Simulation summary

1. Al12NbTi3 (space group Im-3m): MACE-MPA-0 (machine-learned potential) compression modulus 118 GPa